compound & space group & theory & result \\
\hline
BaAl4O7 & Pmn21 & PBEsol & Voigt–Reuss–Hill shear modulus 34.96 GPa; polycrystalline Young's modulus (Hill) 80.13 GPa; median ħω of optical transitions 10.72 eV; ν (Hill average) 0.146 \\
A-type lanthanum oxide & - & PBEsol & Voigt–Reuss–Hill shear modulus 43.65 GPa; polycrystalline Young's modulus (Hill) 117.2 GPa; elastic tensor component C$_{11}$ 215.9 GPa; elastic tensor component C$_{12}$ 130.7 GPa; elastic tensor component C$_{13}$ 86.37 GPa; elastic tensor component C$_{33}$ 133.3 GPa \\
Sc2Co3In & P63/mmc & PET-OMat-S (machine-learned potential) & Voigt–Reuss–Hill shear modulus 28.86 GPa; polycrystalline Young's modulus (Hill) 79.78 GPa; elastic tensor component C$_{11}$ 173.9 GPa; elastic tensor component C$_{12}$ 70.58 GPa; elastic tensor component C$_{13}$ 86.95 GPa; elastic tensor component C$_{33}$ 182.7 GPa \\
tetragonal Ca$_{2}$Pb$_{2}$TeS$_{3}$ & I4/mmm, tetragonal & MACE-MPA-0 (machine-learned potential) & Voigt–Reuss–Hill shear modulus 19.84 GPa; polycrystalline Young's modulus (Hill) 52.51 GPa; maximum zone-centre phonon frequency ω$_{max}$ of the modelled cell 222.0 cm^-1; ΔH$_{mix}$ relative to CaPbTe$_{2}$ (P4/mmm) and CaPbS$_{2}$ (P4/mmm) 61.27 meV per atom; ν (Hill average) 0.323; v$_{L}$ (polycrystal) 3.767 km/s \\
tetragonal Rb$_{2}$TiBr$_{2}$Cl$_{4}$ & I4/mmm, tetragonal & vdW-DF & Voigt–Reuss–Hill shear modulus 6.71 GPa; polycrystalline Young's modulus (Hill) 17.30 GPa; maximum zone-centre phonon frequency ω$_{max}$ of the modelled cell 305.6 cm^-1; ΔH$_{mix}$ relative to Rb$_{2}$TiBr$_{6}$ (Fm-3m) and Rb$_{2}$TiCl$_{6}$ (Fm-3m) 2.702 meV per atom; ν (Hill average) 0.289; v$_{L}$ (polycrystal) 2.744 km/s \\
monoclinic Cu$_{2}$BiO$_{3}$ & P2$_{1}$/c, monoclinic & SevenNet-0 (machine-learned potential) & Voigt–Reuss–Hill shear modulus 21.14 GPa; polycrystalline Young's modulus (Hill) 59.62 GPa; maximum zone-centre phonon frequency ω$_{max}$ of the modelled cell 560.4 cm^-1; ν (Hill average) 0.410; v$_{L}$ (polycrystal) 4.250 km/s; v$_{t}$ (polycrystal) 1.661 km/s \\
orthorhombic Ir$_{5}$Pt & Cmmm, orthorhombic & MACE-MPA-0 (machine-learned potential) & Voigt–Reuss–Hill shear modulus 186.7 GPa; polycrystalline Young's modulus (Hill) 484.1 GPa; ν (Hill average) 0.296; v$_{L}$ (polycrystal) 5.406 km/s; v$_{t}$ (polycrystal) 2.909 km/s; Debye temperature from elastic constants 396.5 K \\
monoclinic Ni$_{8}$Au$_{3}$ & C2/m, monoclinic & EAM (force field) & Voigt–Reuss–Hill shear modulus 44.13 GPa; polycrystalline Young's modulus (Hill) 120.0 GPa; maximum zone-centre phonon frequency ω$_{max}$ of the modelled cell 263.9 cm^-1; ν (Hill average) 0.359; v$_{L}$ (polycrystal) 3.975 km/s; v$_{t}$ (polycrystal) 1.863 km/s \\